Calculated properties

Task: estimate the LDA+SOC result for the point defect Bi_Cu in cubic Pt7Cu in #225 (substitution level 1/4).
Answer: DOS near EF (about ±0.4 eV) 1.027 states/eV per atom

Q: What does rev-vdW-DF2 give for tetragonal BaIrPdIn2 in #129?
A: The DOS near EF (about ±0.4 eV) is 0.559 states/eV per atom.